Calculated properties

According to PBEsol, Ir2Cu4Al9 (P-3m1) has an atomic volume of 15.0 Å³/atom.
According to HSE06, monoclinic AgCuSe₆ (#12) has a DOS within ~0.2 eV of EF of 0.265 states/eV per atom.
At the HSE06+D3(BJ) level, trigonal TiMo₂S₂Se₄ (#156) shows a DOS within ~0.2 eV of EF of 0.137 states/eV per atom.
According to r2SCAN, rhombohedral Au₃Cu₂ (#166) has an atomic volume of 15.5 Å³/atom.
At the PET-OMat-S (machine-learned potential) level, orthorhombic Si₂CP₄ (#41) shows a heat of formation of 0.30 eV atom⁻¹.
At the HSE06 level, trigonal Ge₆SSe₃Te₂ (#156) shows a theoretical min. direct gap of 0.975 eV.
According to PBEsol, tetragonal Ta₅Mn₄Fe (#123) (remark: without LO-TO splitting) has a highest-frequency Γ mode without LO–TO splitting of 292 cm-1.
According to MACE-MPA-0+D3(BJ) (machine-learned potential), hexagonal LaYO₃ (lanthanum yttrium oxide) (#187) (biaxial ε∥ = +1.6%, (0001) plane) has an atomic volume of 21.2 Å³/atom.
According to r2SCAN, BaAg2CuF8 (I-4) has a DOS within ~0.4 eV of EF of 0.250 states/eV per atom, a spin polarization around the Fermi energy of 11.88 % and a maximum site-projected spin moment of 0.714 Bohr magnetons.
At the r2SCAN+D3(BJ) level, trigonal Sc₅SbS₄Te₅ (#156) shows an atomic volume of 26.4 Å³/atom.
According to WC, Zr3PtNiZnAl3 (P-6) has a theoretical band gap Eg of 0.00 eV.
At the r2SCAN50 level, Al5As4Sb (Imm2) (+1.2% biaxial strain in the (001) plane) shows a theoretical min. direct gap of 3.597 eV.
According to HSE06, tetragonal RbCuGe₂ (#131) has a heat of formation of 0.42 eV atom⁻¹.
According to r2SCAN+D3(BJ), alpha-Bi2SeO5 (Aem2) has a maximum first-shell Se–neighbour separation r_max of 1.723 angstrom.
According to vdW-DF-C09, Sr4Ca4Mg3Ag (P1) (at 1 GPa) has a theoretical band gap Eg of 0.00 eV.
According to rVV10, monoclinic C₂H₆Hg₂O₆S₂ (#15) (at 3 GPa) (remark: without LO-TO splitting) has a highest-frequency Γ mode without LO–TO splitting of 3109 cm-1.